Simulation summary

Task: estimate the r2SCAN+rVV10//rev-vdW-DF2 result for the reaction Mo(PhEt)2* → Mo(cyclo[C(CHCH3)CHCHCHCHCH])(PhEt)* + H* on Mo(321) precovered with 7.8 O per nm² (1.67 nm² cell, PhEt: ethylbenzene) (remark: the same calculation in rev-vdW-DF2 missed its lab check on clean surfaces' barriers; a pose with a barely broken bond is lower; an adsorbate's ring lies on the surface, and has nearly left its metal; an adsorbed state may be short-lived).
Answer: activation barrier from the adsorbed reactant 0.54 eV

Task: estimate the RPBE//rev-vdW-DF2 result for the step CH₃CH(CH₃)OH* → CH₃CH(CH₃)O* + H* on DMPD-precovered Ru(0001) (1.3 DMPD/nm²) (1.59 nm² cell, dmpd: 2,4-dimethylpentadienyl) (remark: the reactant is unbound in this method, so this means little).
Answer: activation barrier from the adsorbed reactant 0.73 eV

Q: What does RPBE//rev-vdW-DF2 give for the reaction IrCp(CO)2* → Ir(cyclo[CCHCHCHCH])(CO)2* + H* on Ir(211) precovered with 5.5 H per nm² (1.82 nm² cell) (remark: an adsorbate's ring lies on the surface, and has nearly left its metal)?
A: The activation barrier from the adsorbed reactant is 0.64 eV.

Q: What does RPBE//rev-vdW-DF2 give for breakdown of RhCl(PF₃)₂* into RhCl(PF₃)* and PF₃* on an Rh(211) surface carrying a preadsorbed B layer of 11.2 atoms per nm² (1.78 nm² cell) (remark: the surface itself rearranges; a bond is so stretched that an adsorbate may be little more than its pieces; it may split as it lands)?
A: The activation barrier from the adsorbed reactant is 0.11 eV.